Simulation summary

formula & theory & minimum adsorbate–surface O–Ru distance [Å] & adsorbate C–H bond length [Å] & adsorbate C–O bond length [Å] & adsorbate O–H bond length [Å] \\
\hline
adsorbed CH3OH on Ru(10-15) & rev-vdW-DF2 & 2.20 & 1.10 & 1.45 & 0.99 \\